Q: What does r2SCAN give for Er3SiO10Se2F (Pnna, no. 52)?
A: The energy separation between the two highest valence bands is 0.00 eV.

Q: What does r2SCAN give for Ba3GeO4 (Pmn21)?
A: The energy separation between the two highest valence bands is 0.00 eV.

Q: What does r2SCAN+rVV10 give for C15H18N4 (P-1, no. 2)?
A: The energy separation between the two highest valence bands is 0.18 eV.

Task: estimate the r2SCAN result for rubidium chlorochromate (P21/c, no. 14).
Answer: energy separation between the two highest valence bands 0.00 eV